Task: estimate the DFT (r2SCAN) result for a silicon atom occupying a gallium lattice site complexed with a vacancy on the gallium sublattice in GaAs (charge 0, Cs symmetry, local vibrational mode: the 2nd highest of 3) (remark: the ground state's spin is unsure).
Answer: ²⁸Si→³⁰Si isotope shift of the harmonic frequency for the defect's Si atom -9.9 cm^-1